Calculated properties

HSE12s run on NbWS4 (P1), neutral H_{i} defect, cell size N_atoms = 36 finished: DOS within ~0.4 eV of EF = 0.289 states/eV per atom
r²SCAN+rVV10 run on Mg2HfZrRh4 (P4/mmm), Ti_{Hf} defect, 1/4 substitution finished: DOS within ~0.4 eV of EF = 0.276 states/eV per atom
DFT (PBEsol) run on Ti3Ni2Si3 (Cmcm), neutral Ti vacancy (15-fold site), 48-atom cell finished: DOS within ~0.4 eV of EF = 0.668 states/eV per atom
optB88-vdW run on In3GaP4 (Pm-3m) finished: DOS within ~0.4 eV of EF = 0.517 states/eV per atom
r²SCAN+SOC run on Ba2Au4AlGe3 (P-4m2), Sr_{Ba} defect, 25% Sr-doped finished: DOS within ~0.4 eV of EF = 0.406 states/eV per atom
SOGGA run on Ag6Cu (R-3m), neutral Va_{Ag} defect (site 3 of 3), cell size N_atoms = 28 finished: DOS within ~0.4 eV of EF = 0.276 states/eV per atom
r²SCAN+rVV10 run on TiCoAl (P63/mmc), Zn_{Al} defect (site 1 of 2), 1/12 substitution (remark: doubtful: the average over energy may be far from the value at the Fermi level itself, and can even change the other way) finished: DOS within ~0.4 eV of EF = 0.365 states/eV per atom
vdW-DF3-opt1 run on CaCu6Si2 (P4/mmm) finished: DOS within ~0.4 eV of EF = 0.295 states/eV per atom